Calculated properties

formula & space group & method & C$_{11}$ [GPa] & C$_{12}$ [GPa] & C$_{13}$ [GPa] & C$_{33}$ [GPa] & C$_{44}$ [GPa] & C$_{66}$ [GPa] \\
\hline
AgGaMg$_{2}$Te$_{4}$ & I-42m & r²SCAN+rVV10 & 55.4 & 37.0 & 37.1 & 53.6 & 19.7 & 21.1 \\